DFT results

Y4FeSb [C2/c] by r²SCAN => mean Bader atomic volume of yttrium 22.6 Å³, mean Bader atomic volume of iron 30.7 Å³, mean Bader atomic volume of antimony 44.5 Å³